amorphous InGaZnO4 with 6.9 OH per nm², N atom (bonded to 2 C and Zr; accepting an H bond from O; one of 3 alike) of intact adsorbed Zr(NMe2)4, coverage 0.86 per nm² by r2SCAN ΔSCF on r2SCAN+rVV10 geometries (remark: not checked against measurements; one small patch, and a learned potential made the glass; the surface is metastable, as it has a lower form; at best metastable, as a reacted form is lower) => change in N 1s binding energy from that of N bonded to 2 C and Zr in tetrakis(dimethylamino)zirconium vapour -0.19 eV, nitrogen 1s binding-energy shift due to initial-state effects, relative to N bonded to 2 C and Zr in an isolated TDMAZr molecule 0.76 eV, final-state (screening) part of the N 1s shift (relative to N bonded to 2 C and Zr in gaseous Zr(NMe2)4) -0.95 eV
amorphous SiO₂ with a surface OH density of 4.1 nm⁻², C atom (in C9H24HfN3; bonded to 3 H and C; one of 3 alike) of the adsorbed product of the step O-H* + Hf(NEtMe)4 → O-Hf(NEtMe)3* + HNEtMe, adsorption density 0.69 nm⁻² by r2SCAN ΔSCF on r2SCAN+rVV10 geometries (remark: its lab check passed, but had no case like this; one small patch, and a learned potential made the glass; the surface is metastable, as it has a lower form; the product may have lower forms) => C 1s core-electron binding energy (CEBE) from the adsorbate-free substrate's vacuum level on a scale anchored to one measured line 290.27 eV